First-principles data

When the boron–scandium neutral-atom pair in isolation (lowest electronic state found, classical scattering by the repulsive part of the potential, B striking Sc at rest, by laboratory energy) is calculated with scalar-relativistic r²SCAN (remark: not checked against measurements), the nuclear stopping cross section at 124 eV is 72.8 eV Å², the nuclear stopping cross section at 372 eV is 119 eV Å², the nuclear stopping cross section at 1240 eV is 161 eV Å² and the nuclear stopping cross section at 3721 eV is 185 eV Å².

We ran scalar-relativistic r²SCAN on the phosphorus–cadmium neutral-atom pair in isolation (lowest electronic state found, classical scattering by the repulsive part of the potential, Cd striking P at rest, by laboratory energy) (remark: not checked against measurements) and found that its nuclear stopping cross section at 463 eV is 598 eV Å², its nuclear stopping cross section at 1389 eV is 1110 eV Å², its nuclear stopping cross section at 4629 eV is 1930 eV Å² and its nuclear stopping cross section at 13888 eV is 2780 eV Å².